With r2SCAN meta-GGA, we obtain for an O atom (bonded to 3 Ga; 2.67 Å from the defect) at interstitial H (charge -1; as H on metal; nearest metals Ga at 1.6 Å, Zn at 1.8 Å, Ga at 2.9 Å, Ga at 3.2 Å and In at 3.4 Å) in amorphous In-Ga-Zn-O (In:Ga:Zn = 3:2:1) (remark: such values missed their lab check; a learned potential made the glass; usually not the lowest form at this charge) a ¹⁷O C_Q of 6.28 MHz and an asymmetry parameter η of the electric field gradient tensor of 0.09.
Calculations on an O atom (bonded to 4 Zn at 1.92 to 2.00 Å) in a-InZnO (In:Zn = 1:5) (defect-free, quenched sample 5) with LAK on r2SCAN geometries (remark: such values missed their lab check; a learned potential made the glass) yield a ¹⁷O C_Q of -1.50 MHz.